gaseous RhF(OH)⁻, triplet, anion of: fluoro(hydroxo)rhodium; B2GP-PLYP-D3(BJ)//ωB97X-D3(BJ) (remark: the singlet is spin-contaminated, so the true gap is probably about twice this); triplet-to-singlet electronic energy change 0.48 eV
gaseous NbS⁺, triplet, cation of: niobium monosulfide; ωB97M-V//ωB97X-D3(BJ) (remark: the singlet is spin-contaminated, so the true gap is probably about twice this); triplet-to-singlet electronic energy change 0.37 eV
gaseous IrOBr2⁻, triplet, anion of: dibromooxoiridium; B2GP-PLYP-D3(BJ)//ωB97X-D3(BJ) (remark: the singlet is spin-contaminated, so the true gap is probably about twice this); triplet-to-singlet electronic energy change 0.20 eV
gaseous NiCpF, name: (cyclopentadienyl)fluoronickel; ωB97M-V//ωB97X-D3(BJ) (remark: the singlet is spin-contaminated, so the true gap is probably about twice this); triplet-to-singlet electronic energy change 0.54 eV
gaseous Hf(MeCp)⁻, triplet, anion of: (methylcyclopentadienyl)hafnium; ωB97M-V//ωB97X-D3(BJ) (remark: a ground state's spin is unsure; more diffuse functions might bind the anion more); triplet-to-singlet electronic energy change 0.11 eV
gaseous Nb(SH)3, name: tris(sulfanyl)niobium; ωB97M-V//ωB97X-D3(BJ) (remark: the singlet is spin-contaminated, so the true gap is probably about twice this; the neutral has a lower form); triplet-to-singlet electronic energy change 0.28 eV
gaseous TaI3, name: tantalum triiodide; PBE0-D3(BJ)//ωB97X-D3(BJ) (remark: the singlet is spin-contaminated, so the true gap may differ much; a ground state's spin is unsure); triplet-to-singlet electronic energy change 0.20 eV
gaseous WF4(NH2)⁻, triplet, anion of: amidotetrafluorotungsten; ωB97M-V//ωB97X-D3(BJ) (remark: the singlet is spin-contaminated, so the true gap is probably about twice this); triplet-to-singlet electronic energy change 0.27 eV
gaseous WCl5(NHMe2)⁻, triplet, anion of: pentachloro(dimethylamine)tungsten; PBE0-D3(BJ)//ωB97X-D3(BJ) (remark: the singlet is spin-contaminated, so the true gap is probably about twice this); triplet-to-singlet electronic energy change 0.34 eV
gaseous MoCl4(NH2)⁻, triplet, anion of: amidotetrachloromolybdenum; B2GP-PLYP-D3(BJ)//ωB97X-D3(BJ) (remark: the singlet is spin-contaminated, so the true gap is probably about twice this); triplet-to-singlet electronic energy change 0.38 eV
gaseous WFCl4⁻, triplet, anion of: tetrachlorofluorotungsten; B2GP-PLYP-D3(BJ)//ωB97X-D3(BJ) (remark: the singlet is spin-contaminated, so the true gap is probably about twice this); triplet-to-singlet electronic energy change 0.31 eV
gaseous Nb(NEt2)2⁺, triplet, rearranged, cation of: bis(diethylamido)niobium; r2SCAN-D4//ωB97X-D3(BJ) (remark: the singlet is spin-contaminated, so the true gap is probably about twice this); triplet-to-singlet electronic energy change 0.16 eV
gaseous Bi(SH), name: (sulfanyl)bismuth; r2SCAN-D4//ωB97X-D3(BJ) (remark: the singlet is spin-contaminated, so the true gap is probably about twice this); triplet-to-singlet electronic energy change 0.24 eV
gaseous WO(NMe2)⁻, triplet, anion of: (dimethylamido)oxotungsten; ωB97M-V//ωB97X-D3(BJ) (remark: the singlet is spin-contaminated, so the true gap is probably about twice this; a ground state's spin is unsure); triplet-to-singlet electronic energy change 0.35 eV
gaseous TiMeCl2⁻, triplet, anion of: dichloro(methyl)titanium; r2SCAN-D4//ωB97X-D3(BJ) (remark: the singlet is spin-contaminated, so the true gap is probably about twice this); triplet-to-singlet electronic energy change 0.22 eV
gaseous ZrCp⁺, triplet, cation of: (cyclopentadienyl)zirconium; ωB97M-V//ωB97X-D3(BJ) (remark: the singlet is spin-contaminated, so the true gap is probably about twice this); triplet-to-singlet electronic energy change 0.14 eV
gaseous IrF, name: iridium monofluoride; B2GP-PLYP-D3(BJ)//ωB97X-D3(BJ) (remark: the singlet is spin-contaminated, so the true gap is probably about twice this); triplet-to-singlet electronic energy change 0.39 eV
gaseous TaO⁺, triplet, cation of: tantalum monoxide; B2GP-PLYP-D3(BJ)//ωB97X-D3(BJ) (remark: the singlet is spin-contaminated, so the true gap is probably about twice this); triplet-to-singlet electronic energy change 0.16 eV
gaseous Ir(C5Me5), name: (pentamethylcyclopentadienyl)iridium; ωB97M-V//ωB97X-D3(BJ) (remark: a ground state's spin is unsure); triplet-to-singlet electronic energy change 0.21 eV
gaseous TiCl(NH3)⁺, triplet, cation of: amminechlorotitanium; ωB97M-V//ωB97X-D3(BJ) (remark: the singlet is spin-contaminated, so the true gap is probably about twice this); triplet-to-singlet electronic energy change 0.38 eV
gaseous MoO2Me⁻, triplet, anion of: methyldioxomolybdenum; ωB97M-V//ωB97X-D3(BJ) (remark: the singlet is spin-contaminated, so the true gap may differ much; a ground state's spin is unsure); triplet-to-singlet electronic energy change 0.12 eV
gaseous NiHCl, name: chlorohydridonickel; PBE0-D3(BJ)//ωB97X-D3(BJ) (remark: the singlet is spin-contaminated, so the true gap may differ much); triplet-to-singlet electronic energy change 0.53 eV
gaseous MoEtCl3, name: trichloro(ethyl)molybdenum; PBE0-D3(BJ)//ωB97X-D3(BJ) (remark: the singlet is spin-contaminated, so the true gap is probably about twice this); triplet-to-singlet electronic energy change 0.38 eV
gaseous RuBr2(CO), name: dibromo(carbonyl)ruthenium; B2GP-PLYP-D3(BJ)//ωB97X-D3(BJ) (remark: the singlet is spin-contaminated, so the true gap may differ much); triplet-to-singlet electronic energy change 0.27 eV
gaseous Co(C2H4)⁻, triplet, anion of: (ethylene)cobalt; B2GP-PLYP-D3(BJ)//ωB97X-D3(BJ) (remark: the singlet is spin-contaminated, so the true gap may differ much; a ground state's spin is unsure); triplet-to-singlet electronic energy change -0.16 eV
gaseous MoO(OH)2, name: dihydroxooxomolybdenum; r2SCAN-D4//ωB97X-D3(BJ) (remark: the singlet is spin-contaminated, so the true gap may differ much; a ground state's spin is unsure); triplet-to-singlet electronic energy change 0.10 eV
gaseous Ni(OH)(acac), name: (acetylacetonato)(hydroxo)nickel; r2SCAN-D4//ωB97X-D3(BJ) (remark: the singlet is spin-contaminated, so the true gap may differ much); triplet-to-singlet electronic energy change 0.33 eV
gaseous MoCl3(NEtMe), name: trichloro(ethylmethylamido)molybdenum; PBE0-D3(BJ)//ωB97X-D3(BJ) (remark: the singlet is spin-contaminated, so the true gap is probably about twice this); triplet-to-singlet electronic energy change 0.30 eV
gaseous AsO⁻, triplet, anion of: arsenic monoxide; B2GP-PLYP-D3(BJ)//ωB97X-D3(BJ) (remark: the singlet is spin-contaminated, so the true gap is probably about twice this); triplet-to-singlet electronic energy change 0.24 eV
gaseous IrF6⁻, triplet, anion of: iridium hexafluoride; B2GP-PLYP-D3(BJ)//ωB97X-D3(BJ) (remark: the singlet is spin-contaminated, so the true gap is probably about twice this); triplet-to-singlet electronic energy change 0.32 eV
gaseous RhI, name: rhodium monoiodide; ωB97M-V//ωB97X-D3(BJ) (remark: the singlet is spin-contaminated, so the true gap is probably about twice this); triplet-to-singlet electronic energy change 0.30 eV
gaseous MoHF4⁻, triplet, anion of: tetrafluorohydridomolybdenum; ωB97M-V//ωB97X-D3(BJ) (remark: the singlet is spin-contaminated, so the true gap is probably about twice this); triplet-to-singlet electronic energy change 0.39 eV